{"formula": "Mn2GeCl6", "sg": "#12", "case": "all spins aligned parallel", "xc": "CAM-B3LYP", "largest atomic spin magnetic moment [Bohr magnetons]": 4.540}
{"formula": "H2Ca2O3", "sg": "P-3m1", "xc": "rev-vdW-DF2+SOC", "computed Eg [eV]": 3.81}
{"formula": "RbKLiP", "sg": "P21/m", "xc": "LAK", "remark": "doubtful: it includes the strain energy of another functional's geometry", "ΔHf [eV per atom]": -0.49}
{"formula": "YAuPb", "sg": "#194", "xc": "HSE", "elastic tensor component C33 [GPa]": 85.35, "elastic tensor component C44 [GPa]": 33.81, "polycrystalline Poisson's ratio ν (Hill average)": 0.303, "longitudinal wave velocity of the polycrystalline aggregate [km/s]": 3.274, "vt (polycrystal) [km/s]": 1.740, "ΘD (elastic) [K]": 199.3}
{"formula": "Ag3CuBr8", "sg": "#166", "xc": "revTPSS", "DOS within ~0.4 eV of EF [states/eV per atom]": 0.860}
{"formula": "MgLi2SiS4", "sg": "#40", "xc": "r²SCAN", "remark": "doubtful: it includes the strain energy of another functional's geometry", "ΔHf [eV per atom]": -1.13}
{"formula": "IrCo4Ni", "sg": "P3m1", "xc": "LDA", "ΔHf [eV per atom]": 0.08}
{"formula": "Al6NP4As", "sg": "#156", "xc": "r²SCAN", "ΔHf [eV per atom]": -0.68}